First-principles data

Task: estimate the r²SCAN+rVV10 result for La,V-codoped polar orthorhombic HfO2 (Pca2₁) with 9.38% La and 9.38% V on the cation sites (stress-free, one quasi-random Hf26La3V3O64 cell, uniform polarization reversal with oxygen crossing the cation planes, through Pbcm) (remark: this method missed its lab check; the polar phase is strongly distorted; real films switch at far lower fields).
Answer: intrinsic coercive field from the path's steepest slope (forward) 22.7 MV/cm and intrinsic coercive field from the path's steepest slope (backward) 14.9 MV/cm

Task: estimate the RPBE result for H at the Σ5 (210)[001] symmetric tilt grain boundary in fcc Al (one solute atom per 0.89 nm²) (remark: the same calculation in r2SCAN missed its lab check).
Answer: segregation energy from an interstitial site in bulk Al (negative if bound) (most stable site) -0.29 eV

Task: estimate the RPBE//rev-vdW-DF2 result for the reaction N2H4* → 2 NH2* on Pt(111) (remark: only an estimate, as no saddle converged).
Answer: activation barrier from the adsorbed reactant 0.77 eV and energy of the transition state relative to the gas-phase reactant 0.01 eV

Task: estimate the PBEsol result for perovskite SrTiO3 with 2 Ca for Sr and 2 Hf for Ti in 8 formula units (one quasi-random cell, stress-free, space group P1, pseudocubic axes a ≤ b ≤ c) (remark: not checked against measurements).
Answer: lattice constant a 3.909 Å, lattice constant b 3.909 Å, lattice constant c 3.959 Å and volume per formula unit 60.51 Å³

Task: estimate the r²SCAN+rVV10 result for an isolated slab with 6 metal-atom layers built from bulk ferroelectric Pca21 ZrO2 in the (100) orientation (polar axis c, 1×2 cell, bare, doped with 1 Si for Zr per 51 Å² cell, dopants in the second cation layer) (remark: not checked against measurements; includes the doped film's leaving its phase).
Answer: mean change on doping in the bond vectors of cation layer 1 (counted from the face near the dopants) 0.35 Å, mean change on doping in the bond vectors of cation layer 2 (counted from the face near the dopants) 0.43 Å, mean change on doping in the bond vectors of cation layer 3 (counted from the face near the dopants) 0.38 Å, mean change on doping in the bond vectors of cation layer 4 (counted from the face near the dopants) 0.38 Å, mean change on doping in the bond vectors of cation layer 5 (counted from the face near the dopants) 0.31 Å and mean change on doping in the bond vectors of cation layer 6 (counted from the face near the dopants) 0.20 Å

Q: What does r²SCAN with semicore states give for an O atom (bonded to 1 In and 2 Ga at 1.85 to 2.17 Å) in amorphous mixed oxide of indium, gallium and zinc in the atomic proportions 3:2:1 (defect-free, quenched sample 7) (remark: such values missed their lab check; a learned potential made the glass)?
A: The quadrupole coupling C_Q of ¹⁷O is 5.38 MHz.

Task: estimate the r²SCAN+rVV10 result for a bilayer of GaSe-type Ga2SSe (Se-Ga-Ga-S from the bottom) on GaS in AbbA CaaC stacking (sites lettered from the bottom, anions in capitals, strained to a common lattice) (remark: not checked against measurements).
Answer: valence band maximum relative to the vacuum above (at 0.17 of the way from Γ to K) -6.216 eV, share of the valence band maximum on layer 1 from the bottom 39 %, share of the valence band maximum on layer 2 from the bottom 61 %, conduction band minimum relative to the vacuum above (at M) -4.011 eV, share of the conduction band minimum on layer 1 from the bottom 86 % and share of the conduction band minimum on layer 2 from the bottom 14 %

Q: What does RPBE//r²SCAN+rVV10 give for the reaction O-Ni(C5H5)* + HCOOH → O-Ni(O2CH)* + CpH (co-reactant's ligand exchange; following O-H* + NiCp2 → O-Ni(C5H5)* + CpH; the grafted Ni is bonded to one O of the surface) on α-cristobalite SiO2(101) terminated by 4.9 non-geminal single silanol groups per nm² (1.63 nm² cell) (remark: not checked against measurements)?
A: The adsorption energy before reaction (negative if bound) is -0.06 eV, the reaction energy (from the separated reactants to the separated products) is 0.77 eV, the reaction energy (from the separated reactants to the separated products, at the best site found) is 0.46 eV, the reaction energy (from the separated reactants to the adsorbed products, before desorption) is -0.02 eV and the desorption energy of the gaseous product is 0.79 eV.

Task: estimate the r2SCAN result for Cd diffusing by the vacancy mechanism in HfN (Fm-3m) (on Hf's site, paired with a vacancy of Hf).
Answer: Bader charge of Cd (at the transition state) 0.94 e, magnetic moment of Cd (at the transition state) 0 μB, relaxation volume (at the transition state) 7.7 Å³, shortest Cd-N distance (at the transition state) 2.18 Å and shortest Cd-Hf distance (at the transition state) 2.64 Å

Task: estimate the r2SCAN result for an O_As-Si_Al pair in zinc blende AlAs (in its lowest form at each charge) (remark: not checked against measurements).
Answer: transition level above valence band (+1/0) 0.50 eV, pressure coefficient of the transition level's height above the valence band (+1/0) -17 meV/GPa and pressure coefficient of the transition level's depth below the conduction band (+1/0) -3 meV/GPa

Q: What does DD-PBE0 on HSE06 geometries give for a F_O-N_O pair in hexagonal La2O3 (charge -1, spin 1/2, on the O site with 6 La at a mean 2.73 Å and the O site with 4 La at a mean 2.39 Å, about Cs symmetry, nucleus: La with 1 N at 2.33 Å, 5 O at 2.35 to 2.89 Å and 1 F at 2.82 Å, 3.73 Å from the atom with the most spin, mean of 2 alike) (remark: hardly checked against measurements for such a metal; this charge is never the stable one; the defect's images may have set the spin's place; the orbital term is left out, and may be large; the isotropic part lacks core polarization)?
A: The isotropic ¹³⁹La hyperfine coupling a is -13.2 MHz and the axial ¹³⁹La hyperfine coupling b (A∥ = a + 2b) is 2.00 MHz.

Q: What does ωB97M-V//ωB97X-D3(BJ) give for the gas-phase dissociative electron attachment e⁻ + Hf(OMe)4(OMe2) → Hf(OMe)3(OMe2)⁻ (as loosely held pieces) + OCH3 (remark: not checked against measurements)?
A: The thermochemical threshold energy at 0 K is 5.01 eV.

Task: estimate the r²SCAN ΔSCF on r²SCAN+rVV10 geometries result for a Cl atom (in Cl2HSi; bonded to Si; Cl-Si 2.04 Å) of reacted SiHCl3 (split into Cl2HSi (on O) and Cl (on Zn)) on hydroxylated wurtzite ZnO(0001) with a bridging OH density of 5.6 × 10¹⁴ cm⁻² (coverage 0.92 per nm²) (remark: its lab check passed, but had no case like this; the slab has an unscreened polarization field; the slab's own field lowers the top's lines by roughly 0.2 eV against the substrate's; other products may be lower).
Answer: core-level Cl 2p3/2 binding energy (from the vacuum level of the adsorbate-free surface, calibrated to one measured line) 203.43 eV

Q: What does HSE06 (relaxed in HSE06) give for amorphous indium zinc oxide (2:1 In:Zn) with one O replaced by F (at an O site originally bonded to Zn at 1.96 Å, Zn at 2.04 Å, In at 2.13 Å, In at 2.20 Å) (remark: a learned potential made the glass; not checked against measurements; one site in one model)?
A: The Fermi level, counted upwards from the conduction band minimum, at which the ion takes two electrons and parts into a neutral O vacancy and a distant ion (charge +1) is 0.78 eV.

Task: estimate the RPBE at r²SCAN's lattice result for a B_Si-La_Hf pair in zircon-type HfSiO4 (charge -1, Cs symmetry).
Answer: mean distance from B to 4 O neighbours (for the defect's B) 1.477 Å

Q: What does ωB97X-D3(BJ) give for gaseous Hf(N(CH3)2)2(NH2)Cp?
A: The dipole moment is 0.23 D.

Q: What does PBE0-D3(BJ)/SMD//B3LYP-D4 give for the aqueous cleavage of the Si-O bond of Si(OH)2-O in the ring Si(OH)2O(SiH2O) (a cluster model of strained SiO2) by OH⁻ with N(CH3)4⁺ (3 further explicit waters, etchant at 1 mol/L, its parts already together, associative path) (remark: this method missed its lab check)?
A: The Gibbs energy barrier at 25 °C (largest rise from the reactants or any minimum reached first) is 36.8 kJ/mol and the log10 of the Eyring rate per bond in s⁻¹ (25 °C, 1 mol/L of preassociated etchant) is 6.3.

Q: What does HSE06 on r²SCAN geometries give for a Zn atom (bonded to 4 O; 3.97 Å from the defect) at an O vacancy holding one H (charge +1; as H on metal; the missing O was bonded to 4 Zn; nearest metals Zn at 1.9 Å, Zn at 1.9 Å, Zn at 2.4 Å, Zn at 3.1 Å and Zn at 3.2 Å) in a-In-Zn-O (cation ratio In:Zn = 1:2) (remark: such values missed their lab check; a learned potential made the glass)?
A: The quadrupole coupling C_Q of ⁶⁷Zn is 25.3 MHz.

Task: estimate the HSE06 result for Ga,P-codoped polar orthorhombic Hf0.5Zr0.5O2 (Pca2₁) with 3.12% Ga and 3.12% P on the cation sites (stress-free, one quasi-random Hf15Zr15GaPO64 cell) (remark: not checked against measurements).
Answer: Hill bulk modulus 181 GPa and Hill shear modulus 92 GPa

Q: What does HSE06 on r²SCAN+rVV10 geometries give for rock salt ZnO with Li on 25% of the cation sites and In on 25% of the cation sites (stress-free, one quasi-random Zn24Li12In12O48 cell) (remark: this method missed its lab check)?
A: The calculated band gap (counting any defect levels) is 2.97 eV.

Task: estimate the PBEsol result for O diffusion along the Σ17 (410)[001] symmetric tilt grain boundary in fcc Cu (remark: the same calculation in r2SCAN missed its lab check).
Answer: activation energy including any defect formation (along [001]) 0.38 eV, activation energy including any defect formation (along [1-40]) 1.31 eV, activation energy in the easiest direction minus the bulk's -0.19 eV and activation energy in the easiest direction minus the bulk's, plus the segregation energy -1.47 eV

Task: estimate the r²SCAN+rVV10 result for a free-standing (111) film of 5 cation layers cut from cubic (Fm-3m) ZrO2 (with 2 H2O taken up on each face per 45 Å² cell) (remark: not checked against measurements; the film left that phase as it relaxed, and what it became depends on the search).
Answer: change from the bulk in the spacing between cation layers 1 and 2 (counted from the surface, mean of both faces) 6.2 % and change from the bulk in the spacing between cation layers 2 and 3 (counted from the surface, mean of both faces) 3.9 %

Task: estimate the r²SCAN ΔSCF on r²SCAN+rVV10 geometries result for a C atom (in C4H12NSi; bonded to 3 H and Si) of reacted SiMe2(NMe2)2 (split into C4H12NSi (on Ta), C2H5N (on Ta) and H (on Ta)) on bare Ta(110) surface (coverage 0.81 per nm²) (remark: not checked against measurements; other products may be lower).
Answer: core-level C 1s binding-energy shift (relative to C bonded to 3 H and Si in gaseous SiMe2(NMe2)2, after adding the adsorbate-free surface's work function) -0.51 eV, initial-state part of the C 1s shift (relative to C bonded to 3 H and Si in gaseous SiMe2(NMe2)2, after adding the adsorbate-free surface's work function) 1.77 eV and final-state (screening) part of the C 1s shift (relative to C bonded to 3 H and Si in gaseous SiMe2(NMe2)2, after adding the adsorbate-free surface's work function) -2.28 eV

Q: What does rev-vdW-DF2 give for atomic H adsorbed on Rh(211) precovered with 2.2 acac per nm² (1.78 nm² cell, acac: acetylacetonate)?
A: The shortest bond from adsorbate H to surface Rh is 1.81 Å.